First-principles data

Ti(NH)(a) → Ti(a) + NH(a) on the TiN(100) surface terminated by both N and Ti
functional: rev-vdW-DF2
Ti-N bond length in the transition state (breaking bond): 4.05 angstrom
absolute value of the transition-state imaginary frequency, frozen slab: 79 1/cm
net Bader charge on the adsorbate in the activated complex: -0.27 e
ΔE<sub>ZPE</sub>‡ for the forward reaction: 0.01 eV